Within PBE0-D3(BJ) on r2SCAN+rVV10 geometries, one NH3 molecule in hydrogenated amorphous SiC with 42 atomic percent hydrogen (simulated as Si40C44H60) (remark: not checked against measurements; the glass is a bond-switching model; in some cells a lower path may be missing) is found to have a barrier to permeation (highest point of the easiest path through the glass, relative to the free gas, median over 5 cells) of 1.12 eV and a barrier to diffusion (highest point of the easiest path through the glass, relative to the lowest site, median over 5 cells) of 1.60 eV.

Within r2SCAN+rVV10, one CH4 molecule in non-crystalline SiO2 of normal mass density from a bond-switching simulation (at the bottleneck of one simulation cell, within a ring of 10 Si and 10 O, centered 2.54 Å from the nearest atom of the unperturbed glass, shortest contact H···O 2.16 Å) (remark: not checked against measurements; the glass is a bond-switching model) is found to have a barrier to permeation (highest point of the easiest path through the glass, relative to the free gas) of 0.50 eV, a barrier to diffusion (highest point of the easiest path through the glass, relative to the lowest site) of 0.81 eV and a zero-point correction to the barrier to permeation of 0.11 eV.

Within PBE0-D3(BJ) on r2SCAN+rVV10 geometries, one HF molecule in a-Si:H (10% H, H12Si108 cell) (at the bottleneck of one cell, 16-membered Si ring, centered 1.39 Å from the nearest atom of the unperturbed glass, shortest contact H–H 1.22 Å) (remark: not checked against measurements; a learned potential made the glass; for the intact gas, which may also react with the glass) is found to have a barrier to permeation (highest point of the easiest path through the glass, relative to the free gas) of 0.75 eV and a barrier to diffusion (highest point of the easiest path through the glass, relative to the lowest site) of 0.97 eV.

Within rev-vdW-DF2 on r2SCAN+rVV10 geometries, one Xe atom in hydrogenated amorphous silicon carbonitride (SiCN:H) with 21% H (modelled as Si46N32C26H28) (at one cell's bottleneck, in a ring of 11 Si, 5 C and 6 N atoms, centred 1.83 Å from the nearest atom of the undisturbed glass, closest contact Xe to H 2.49 Å) (remark: not checked against measurements; the glass is a bond-switching model) is found to have a barrier to permeation (highest point of the easiest path through the glass, relative to the free gas) of 1.63 eV.

Within rev-vdW-DF2 on r2SCAN+rVV10 geometries, one Ne atom in hydrogenated amorphous silicon nitride (SiN:H) with 20% H (modelled as Si44N62H26) (at one cell's bottleneck, in a ring of 9 Si and 9 N atoms, centred 1.67 Å from the nearest atom of the undisturbed glass, closest contact Ne to H 2.04 Å) (remark: not checked against measurements; the glass is a bond-switching model) is found to have a barrier to permeation (highest point of the easiest path through the glass, relative to the free gas) of 0.67 eV and a barrier to diffusion (highest point of the easiest path through the glass, relative to the lowest site) of 0.79 eV.

Within r2SCAN on r2SCAN+rVV10 geometries, one Xe atom in sp²-hybridized amorphous BN (remark: not checked against measurements; the glass is a bond-switching model) is found to have a barrier to permeation (highest point of the easiest path through the glass, relative to the free gas, median over 5 cells) of 5.23 eV and a barrier to diffusion (highest point of the easiest path through the glass, relative to the lowest site, median over 5 cells) of 4.89 eV.

Within r2SCAN on r2SCAN+rVV10 geometries, one He atom in Si27C18O45H54 supercell representing low-k OSG (SiCOH) with 2 terminal methyls per 3 Si (bottleneck geometry for a single cell: centre to nearest atom of the empty glass 2.26 Å, shortest guest–glass separation He···H 2.45 Å) (remark: not checked against measurements; the glass is a bond-switching model; what the saddle joins is unconfirmed; the barrier is only a lower bound for its path) is found to have a barrier to permeation (highest point of the easiest path through the glass, relative to the free gas) of 0.07 eV and a barrier to diffusion (highest point of the easiest path through the glass, relative to the lowest site) of 0.06 eV.

One HF molecule in PSG with a 1:8 P:Si atomic ratio (modeled as Si32P4O74) (at the bottleneck of one simulation cell, within a ring of 7 Si and 7 O, centered 2.52 Å from the nearest atom of the unperturbed glass, shortest contact H···O 1.80 Å) was studied in r2SCAN on r2SCAN+rVV10 geometries (remark: not checked against measurements; the glass is a bond-switching model), where its barrier to permeation (highest point of the easiest path through the glass, relative to the free gas) equals -0.14 eV and its barrier to diffusion (highest point of the easiest path through the glass, relative to the lowest site) equals 0.51 eV.

One NH3 molecule in fluorosilicate glass (SiOF) with 7% F (modelled as Si36F8O68) (at one cell's bottleneck, centred 2.26 Å from the nearest atom of the undisturbed glass, closest contact H to O 2.19 Å) was studied in PBE0-D3(BJ) on r2SCAN+rVV10 geometries (remark: not checked against measurements; the glass is a bond-switching model; a lower path may be missing), where its barrier to permeation (highest point of the easiest path through the glass, relative to the free gas) equals 0.28 eV and its barrier to diffusion (highest point of the easiest path through the glass, relative to the lowest site) equals 0.72 eV.

Within PBE0-D3(BJ) on r2SCAN+rVV10 geometries, one H2 molecule in borophosphosilicate glass with a 3:2:14 molar ratio of boron to phosphorus to silicon (model composition Si28B6P4O75) (bottleneck in one cell, ring of 5 Si + 1 B + 1 P + 7 O, center 2.1 Å from the closest atom of the pristine glass, closest contact d(H–O) = 2.38 Å) (remark: not checked against measurements; the glass is a bond-switching model) is found to have a barrier to permeation (highest point of the easiest path through the glass, relative to the free gas) of 0.23 eV and a barrier to diffusion (highest point of the easiest path through the glass, relative to the lowest site) of 0.38 eV.

One H2O molecule in amorphous SiOₓ with x = 1.5 (modelled as Si44O66) was studied in r2SCAN on r2SCAN+rVV10 geometries (remark: not checked against measurements; the glass is a bond-switching model), where its barrier to permeation (highest point of the easiest path through the glass, relative to the free gas, median over 5 cells) equals 0.42 eV and its barrier to diffusion (highest point of the easiest path through the glass, relative to the lowest site, median over 5 cells) equals 0.90 eV.

Within r2SCAN+rVV10, one He atom in Ga2O3 glass (at the bottleneck of one simulation cell, within a ring of 4 Ga and 4 O, centered 1.59 Å from the nearest atom of the unperturbed glass, shortest contact He···O 2.06 Å) (remark: not checked against measurements; a learned potential made the glass) is found to have a barrier to permeation (highest point of the easiest path through the glass, relative to the free gas) of 1.39 eV, a barrier to diffusion (highest point of the easiest path through the glass, relative to the lowest site) of 1.31 eV and a zero-point correction to the barrier to permeation of 0.08 eV.